We ran r²SCAN on a tungsten-electrode MIM stack, W(110)/a-HfO2/W(110) (interface 1) (remark: one small model of the interface) and found that its density per area of W–Hf bonds joining the electrode to the oxide is 4.4 per nm², its average length of interfacial W-Hf bonds between electrode and oxide is 3.10 Å, its density per area of W–O bonds joining the electrode to the oxide is 12.3 per nm² and its average length of interfacial W-O bonds between electrode and oxide is 2.17 Å.